Calculated properties

| Compound | System | Theory | Remark | net Hf gain per ALD cycle at a substrate temperature of 400 °C [atoms/nm²] | net Si gain per ALD cycle at a substrate temperature of 400 °C [atoms/nm²] |
|---|---|---|---|---|---|
| thermal ALD of HfSi on Si-terminated HfSi(210) (axes b < c < a) from HfBr4, then SiH3Cl | doses: 10 Pa for 2 s then 100 Pa for 10 s, with 5 s purges | a mean-field microkinetic model on rev-vdW-DF2 (worse than guessing on published processes) | this model missed its lab check; no growth of HfSi; that may be false, as this functional puts deposition too far uphill | 0.00 | 0.00 |